Computed values

1. intermetallic CoPt$_{3}$Ni$_{3}$ (space group Imm2): HSE06 theoretical band gap 0.00 eV
2. ScNi$_{2}$TaO$_{6}$ (scandium nickel tantalum oxide) (space group R3): PBEsol+DMFT largest lasting moment of a d shell in the paramagnet 1.870 μB, largest instantaneous moment of a d shell 1.910 μB
3. TiMoAs2 (space group Pmc21), +2% uniaxial strain along [001], other dimensions held: PET-OMat-S (machine-learned potential) energy relative to the unstrained cell 4.611 meV/atom, uniaxial stress, positive in tension 4.214 GPa
4. PbCr2O5 (space group P21/m): rMS-RPBEl (remark: not the ground state) net magnetic moment 0.00 μB/atom